crystal	symmetry	system	method	lattice thermal conductivity in r2SCAN with dispersion forces at 300 K in the best direction [W/(m K)]	lattice thermal conductivity in its worst direction at 300 K by the Boltzmann equation in r2SCAN [W/(m K)]	ratio of the lattice thermal conductivity in r2SCAN with dispersion forces at 300 K in the best direction to that in the worst	mean lattice thermal conductivity with one isotope of each element at 300 K by the Boltzmann equation in r2SCAN [W/(m K)]	mean width of the phonons, as a share of their frequency, in r2SCAN with dispersion forces at 300 K [%]	share of the lattice thermal conductivity that is tunnelling between modes at 300 K by the Boltzmann equation in r2SCAN [%]
trigonal NbSeCl	P-3m1, trigonal	temperature: 300	r2SCAN+D4	40.4	1.35	30.0	28.84	0.4	0.0